First-principles data

Within HISS, H interstitial close to the Si(001)/HfSiO4 interface (7.9 Å into the Si from interface 2, lower (001) face of Si against HfSiO4, bonded to 2 Si at charge +1 and to 1 Si at charge -1) (remark: one site in one model; a metastable level in HSE06; the same calculation in HSE06 missed its lab check) is found to have a +1/0 CTL with respect to the VBM of Si of 1.10 eV and a 0/-1 CTL with respect to the VBM of Si of 1.03 eV.

Si-site N complexed with H in the vicinity of the Si(001)–HfO2 interface (1.8 Å beneath the top (001) surface of Si in contact with HfO2, interface 1) was studied in TASK (remark: one site in one model; one charge is only metastable; the passivant doesn't stay bonded at the defect; includes a wider rearrangement of the stack; its depth differs with its charge; the same calculation in HSE06 missed its lab check), where its +2/0 CTL with respect to the VBM of Si equals -1.91 eV, its +1/0 CTL with respect to the VBM of Si equals -3.65 eV and its 0/-1 CTL with respect to the VBM of Si equals 2.11 eV.